First-principles data

HSE06 hybrid DFT run on Rb2Be2Br5Cl in Cm (remark: doubtful: it includes the strain energy of another functional's geometry) finished: RbBeCl3–RbBeBr3 mixing energy (Cmc21 endmembers as reference) = -0.480 meV/atom